DFT results

Crystal  Symmetry  Functional  Remark  Volume [Å³ per atom]
Sb3GaS4Te2  Cm  LDA  doubtful: this method may have relaxed the cell to another structure than the given one  24.3